Simulation summary

MgGeP2 (space group P-4m2) | DFT (r2SCAN) | isochoric specific heat at 298 K 0.545 J/(g K)
Na3Mn2SbO6 (space group C2/m, monoclinic) | r²SCAN+U | isochoric specific heat at 298 K 0.616 J/(g K)
barium calcium telluride BaCa5Te6 (space group C2/m, monoclinic) | r²SCAN+rVV10 | isochoric specific heat at 298 K 0.263 J/(g K)
C13H14Cl2CoN2 (space group Imm2, orthorhombic) | r²SCAN+rVV10 | isochoric specific heat at 298 K 0.912 J/(g K)
silver(I) nitrate (space group R3c, rhombohedral) | DFT (r2SCAN) | isochoric specific heat at 298 K 0.495 J/(g K)
sodalite-type tetracalcium trialuminate | DFT (r2SCAN) | isochoric specific heat at 298 K 0.751 J/(g K)
potassium pentavanadate (space group P31m, trigonal) | DFT (r2SCAN) | isochoric specific heat at 298 K 0.690 J/(g K)
magnesium manganite (space group I41/a, tetragonal) | r²SCAN+U | isochoric specific heat at 298 K 0.658 J/(g K)
Ba2Ca2As2O (space group I4/mmm, tetragonal) | r²SCAN+rVV10 | isochoric specific heat at 298 K 0.315 J/(g K)
Y2CrO6 (space group C2/c) | DFT (r2SCAN) | isochoric specific heat at 298 K 0.521 J/(g K)
metavariscite-type InPO4·2H2O | DFT (r2SCAN) | isochoric specific heat at 298 K 0.658 J/(g K)
FrYbCl3 (space group Pm-3m) | r²SCAN+rVV10 | isochoric specific heat at 298 K 0.240 J/(g K)
barium yttrium silver sulfide Ba2YAg5S6 (space group C2/m, monoclinic) | DFT (r2SCAN) | isochoric specific heat at 298 K 0.303 J/(g K)
C4H10Hg2O6P2 (space group P21/c) | r²SCAN+rVV10 | isochoric specific heat at 298 K 0.434 J/(g K)
AgAsS2 (space group R-3, rhombohedral) | DFT (r2SCAN) | isochoric specific heat at 298 K 0.374 J/(g K)
BaGaSnH (space group P3m1) | DFT (r2SCAN) | isochoric specific heat at 298 K 0.242 J/(g K)
CoMn(PO4)2 (space group P21/m, monoclinic) | r²SCAN+U | isochoric specific heat at 298 K 0.642 J/(g K)
strontium niobium oxide Sr5Nb4O15 (space group P-3c1, trigonal) | DFT (r2SCAN) | isochoric specific heat at 298 K 0.454 J/(g K)
Tl5Se2I (space group I4/mcm, tetragonal) | r²SCAN+rVV10 | isochoric specific heat at 298 K 0.151 J/(g K)
BaVOF4 (space group Fdd2, orthorhombic) | r²SCAN+U | isochoric specific heat at 298 K 0.517 J/(g K)
M'-ytterbium tantalate | DFT (r2SCAN) | isochoric specific heat at 298 K 0.272 J/(g K)
calcium lanthanum palladium oxide CaLa2PdO6 (space group P21/c, monoclinic) | DFT (r2SCAN) | isochoric specific heat at 298 K 0.388 J/(g K)
strontium bismuth oxide SrBiO3 (space group R3, rhombohedral) | DFT (r2SCAN) | isochoric specific heat at 298 K 0.309 J/(g K)
ABW-type CsAlSiO4 | DFT (r2SCAN) | isochoric specific heat at 298 K 0.473 J/(g K)
BaH2SiP4O14 (space group P-1, triclinic) | DFT (r2SCAN) | isochoric specific heat at 298 K 0.609 J/(g K)
Sr2CuCl6 (space group P21/c) | r²SCAN+rVV10 | isochoric specific heat at 298 K 0.472 J/(g K)
Sr3LaNb3O12 (space group R3) | DFT (r2SCAN) | isochoric specific heat at 298 K 0.432 J/(g K)
barium silver mercury oxide BaAg2Hg2O4 (space group P4/nbm, tetragonal) | DFT (r2SCAN) | isochoric specific heat at 298 K 0.239 J/(g K)
BaVO3Cl (space group Pnma) | DFT (r2SCAN) | isochoric specific heat at 298 K 0.437 J/(g K)
barium gallium aluminum telluride BaGaAlTe4 (space group P4/nbm, tetragonal) | r²SCAN+rVV10 | isochoric specific heat at 298 K 0.224 J/(g K)
potassium iron oxide K3FeO2 (space group P41212, tetragonal) | DFT (r2SCAN) | isochoric specific heat at 298 K 0.658 J/(g K)
CaNiSi2O6 (space group C2/c) | r²SCAN+U | isochoric specific heat at 298 K 0.667 J/(g K)